PBEsol+DMFT predicts that Sr$_{2}$CuP$_{2}$O$_{8}$ (C2/m, #12) has a largest lasting moment of a d shell in the paramagnet of 0.857 μB and a largest instantaneous moment of a d shell of 0.937 μB.